DFT results

Task: estimate the LAK on r2SCAN geometries result for an O atom (bonded to 2 In and 1 Ga; 3.90 Å from the defect) at an O vacancy (charge 0; the missing O was bonded to 2 Ga and 1 Zn; nearest metals Zn at 1.4 Å, Ga at 1.6 Å, Ga at 2.6 Å, Ga at 3.2 Å and Zn at 3.5 Å) in amorphous InGaZnO4 (cooled at 3 K/ps) (remark: such values missed their lab check; a learned potential made the glass).
Answer: ¹⁷O quadrupolar coupling constant C_Q 5.39 MHz